[GGA-PBEsol] W3MoSi8 [C2/m], -0.75% uniaxial strain along [010]: calculated energy band gap = 0.0 eV